First-principles data

TiU2Na3S6 (C2/m, no. 12)
functional: HSE06
calculated band gap: 0.57 eV

C16H10S2 (P-1)
functional: HSE06
calculated band gap: 3.69 eV

ordered FeSe1.5S0.5 (Pm, no. 6)
functional: HSE06
calculated band gap: 1.61 eV

InCe2Br8 (C2/m, no. 12)
functional: HSE06
calculated band gap: 0.68 eV

Nb2SbO6 (C2/c, no. 15)
functional: HSE06
calculated band gap: 0.00 eV

SnCaSr (F-43m, no. 216)
functional: HSE06
calculated band gap: 1.04 eV

GaLi2Rb3F9 (P-3m1, no. 164)
functional: r²SCAN
calculated band gap: 0.00 eV

MnAgBr5 (P1, no. 1)
functional: HSE06
calculated band gap: 0.91 eV

UBi2Na2S6 (C2/m, no. 12)
functional: HSE06
calculated band gap: 2.56 eV

GaRh4MgSc2 (P4/mmm, no. 123)
functional: r²SCAN
calculated band gap: 0.00 eV

Mo2VS4 (C2/c, no. 15)
functional: HSE06
calculated band gap: 1.12 eV

Al7Se10 (R32, no. 155)
functional: HSE06
calculated band gap: 3.05 eV

Cs5PaO6 (C2/m)
functional: HSE06
calculated band gap: 0.53 eV

Cu3Ag (R-3m)
functional: r²SCAN
calculated band gap: 0.00 eV

NaKRb2O2 (Ibam, no. 72)
functional: HSE06
calculated band gap: 3.21 eV

C10H11NO8Zn (P2_1, no. 4)
functional: HSE06
calculated band gap: 3.68 eV

C7H4Cl4FGaO (P21/m)
functional: HSE06
calculated band gap: 3.72 eV

Sb2Se (P2/m, no. 10)
functional: HSE06
calculated band gap: 0.00 eV

Tl2AgSn3S8 (R3m)
functional: HSE06
calculated band gap: 0.00 eV

Y10Sb3Te3 (P-62m)
functional: r2SCAN+rVV10
calculated band gap: 0.00 eV

AuGeSi (Amm2, no. 38)
functional: r²SCAN
calculated band gap: 0.00 eV

defect chalcopyrite CdAl2S4 (I-4)
functional: HSE06
calculated band gap: 3.94 eV
experiment: band gap 4.2 eV (tetragonal, approximate)

Cs4OF2 (Pbam, no. 55)
functional: HSE06
calculated band gap: 3.25 eV

SrVO6P (P2_1/c, no. 14)
functional: GW (G₀W₀@r2SCAN)
calculated band gap: 5.08 eV